| Formula | Space group | Case | Theory | Remark | Result |
|---|---|---|---|---|---|
| the gas-phase reaction Hf(MeCp)2(CH3)2 + SiH(NH2)3 → HfH(MeCp)(CH3)2 + Si(NH2)3(cyclo[C(CH3)CHCHCHCH]) | - | second reactant: a molecular model of a hydride on nitride; surface modeled: silicon nitride | transition-state theory with Eckart tunneling on ωB97M-V//ωB97X-D3(BJ) | not checked against measurements; another of the model's groups binds in the highest saddle, which may lie too low | log10 of the high-pressure-limit rate constant (cm³ molecule⁻¹ s⁻¹) at 100 °C -40.4; log10 of the high-pressure-limit rate constant (cm³ molecule⁻¹ s⁻¹) at 200 °C -35.5; log10 of the high-pressure-limit rate constant (cm³ molecule⁻¹ s⁻¹) at 300 °C -32.3; log10 of the high-pressure-limit rate constant (cm³ molecule⁻¹ s⁻¹) at 400 °C -30.0 |
| monoclinic HfO2 | P21/c | Ti on Hf's site next to interstitial N, charge -1, on the O site with 3 Hf at 2.04 to 2.14 Å, atom: O with 1 N at 1.46 Å, 1 Ti at 1.95 Å and 2 Hf at 2.17 to 2.72 Å, part of the defect | DFT (r2SCAN) | - | ground-state q_Bader(O) -0.80 e |
| Br-substituted hexagonal La2O3(0001), initially bare, with 5.8 O per nm² each swapped for 2 Br | - | 1.20 nm² cell | r²SCAN+rVV10 | a rebuilt layer, which a real surface needn't reach | vacuum potential energy step change from the unmodified surface, relative to the deep-slab potential 1.57 eV |
| product complex of the gas-phase protolysis TaH2Cp2I + HI → TaHCp2I2 + H2 | - | singlet | ωB97X-D3(BJ) | - | length of the Ta–H bond that is cleaved in the reaction 4.77 Å; Mayer bond index of the Ta-H bond that the reaction cleaves 0.00; length of the H–I bond that is cleaved in the reaction 3.45 Å; Mayer bond index of the H-I bond that the reaction cleaves 0.00; d(Ta–I) for the bond formed by the reaction 2.83 Å; MBO(Ta–I) for the bond formed during the reaction 0.91 |